[r²SCAN + T-matrix and Boltzmann transport] β-Ga2O3 (C2/m), Sc on Ga's site, octahedral Ga site, neutral, 1e20 defects/cm³ (remark: this method missed its lab check): mean defect scattering rate of 1.5 THz phonons = 0.27 ns⁻¹, mean defect scattering rate of 2 THz phonons = 0.95 ns⁻¹, mean defect scattering rate of 3 THz phonons = 3.9 ns⁻¹, mean defect scattering rate of 4 THz phonons = 13 ns⁻¹, mean defect scattering rate of 6 THz phonons = 16 ns⁻¹
[HSE06 (partly with r²SCAN force constants) + T-matrix and Boltzmann transport] 4H-SiC (P63mc), Pt on Si's site, 4H polytype, hexagonal (h) Si site, charge +2, no free-carrier scattering, 1e20 defects/cm³ (remark: the same calculation in r2SCAN missed its lab check on dopants that give free carriers; the defect's scattering is probably a little low; from a small supercell, whose images affect the defect strongly): mean defect scattering rate of 2 THz phonons = 6.2 ns⁻¹, mean defect scattering rate of 3 THz phonons = 330 ns⁻¹, mean defect scattering rate of 4 THz phonons = 300 ns⁻¹, mean defect scattering rate of 6 THz phonons = 59 ns⁻¹, mean defect scattering rate of 8 THz phonons = 63 ns⁻¹, mean defect scattering rate of 12 THz phonons = 97 ns⁻¹
[r²SCAN + T-matrix and Boltzmann transport] C (Fd3̄m, #227), F at a substitutional site (F_{C}), q = +2, S = 1/2, n_def = 1 × 10²⁰ cm⁻³, no scattering by free electrons or holes (remark: this method missed its lab check on dopants that give free carriers; leaves out scattering by the defect's spin or reorientation): mean defect scattering rate of 4 THz phonons = 0.68 ns⁻¹, mean defect scattering rate of 6 THz phonons = 4.9 ns⁻¹, mean defect scattering rate of 8 THz phonons = 79 ns⁻¹, mean defect scattering rate of 12 THz phonons = 67 ns⁻¹, mean defect scattering rate of 16 THz phonons = 130 ns⁻¹, mean defect scattering rate of 24 THz phonons = 120 ns⁻¹